{"formula": "LiCuAs (lithium copper arsenide)", "sg": "F4̄3m", "xc": "r²SCAN", "phonon-limited resistivity at 300 K [μΩ cm]": 10}